DFT results

r2SCAN+rVV10 with HSE06 band edges run on CdIn4As4S [R3m], interstitial H, in the growth that favours it most finished: energy of formation for net charge +1 with the electron chemical potential at the VBM = 1.02 eV, energy of formation for net charge 0 with the electron chemical potential at the VBM = 1.48 eV, energy of formation for net charge -1 with the electron chemical potential at the VBM = 2.46 eV
r2SCAN meta-GGA run on monoclinic RbInP2O7 (100) [P21/c], O-terminated, with O and PO beneath, from the bulk band edges finished: EA = 3.0 eV
r2SCAN+rVV10 run on anti-K2NiF4-type K4OBr2 (001), K-terminated, with Br beneath finished: surface relaxation Δz of the outer K atoms (relative to the slab center, outward positive) = -0.04 Å
r2SCAN+rVV10 run on triclinic CuSb6O8(SO4)2 (010) [P-1], terminated by 2 O, with Sb beneath finished: local moment on the copper atoms nearest the surface = 0.65 μ_B
r2SCAN meta-GGA run on Ni8GeSi7 [P-1], dilute P solute (remark: it replaces Ge; with a chemical potential of 0.0 eV for the replaced atom) finished: enthalpy of solution from the pure element = -0.34 eV
r2SCAN meta-GGA run on cubic Cu2ZnO4 (311) [Fd-3m], terminated by O (out of 3 O), with Cu beneath, from the bulk band edges finished: ionization potential (IP) = 7.0 eV
r2SCAN meta-GGA run on diamond cubic Si, arsenic–arsenic complex (As_Si–As_Si) finished: ε(2+/1+) − E_v = 0.25 eV, ε(1+/0) − E_v = 0.62 eV
r2SCAN+rVV10 with HSE06 band edges run on KCdSb [P4/nmm], C on Sb's site, in the growth that favours it most finished: energy of formation for net charge +1 with the electron chemical potential at the VBM = 4.58 eV, energy of formation for net charge 0 with the electron chemical potential at the VBM = 4.07 eV, energy of formation for net charge -1 with the electron chemical potential at the VBM = 4.38 eV
r2SCAN with HSE06 band edges run on β-SiC, boron-for-silicon substitution (B_Si), in the growth environment that most promotes this defect finished: ΔH_f (E_F = E_VBM + E_g/2) = 1.92 eV
r2SCAN meta-GGA run on TixZr1−xSi2 (x = 0.5) [Cmcm], random solid solution finished: formation enthalpy = -0.6 eV/atom
r2SCAN meta-GGA run on TaMn2B4 [Immm], neutral Mn vacancy, Mn-rich finished: formation energy without structural relaxation = 2.79 eV, variation of the total magnetic moment = -2.6 μ_B
r2SCAN meta-GGA run on monoclinic Sr8RhSi2O14 (100) [C2], O-terminated, with O and Sr beneath, from the bulk band edges finished: EA = 3.5 eV
r2SCAN+rVV10 run on orthorhombic K2PdSe2 (010) [Immm], Se-terminated, with K2Pd beneath finished: position of filled surface states above the valence band edge = 0.80 eV, mean of the two principal surface stresses (tension positive) = -0.3 N/m
HSE06 hybrid DFT run on zinc-blende GaAs [F-43m], tin–vacancy complex (Sn_Ga–V_As) (remark: Sn_Ga–v_As(-1) can rearrange into a lower defect; Sn_Ga–v_As can rearrange into a lower defect) finished: ε(0/1−) − E_v = 0.90 eV, E_c − ε(0/1−) = 0.45 eV
r2SCAN+U run on tetragonal CrGeSbO6 (110) [P42nm], terminated by 3 O, with Cr2Ge2Sb2O6 beneath finished: surface energy σ = 1.4 J/m^2
r2SCAN meta-GGA run on rhombohedral NaNbN2 (10-11) [R-3m], terminated by half a plane of Na, with N beneath, from the bulk band edges finished: ionization potential (IP) = 3.6 eV